Hf8N4TiZr3 [C2/m] / r2SCAN meta-GGA / V/N 17.3 Å3/atom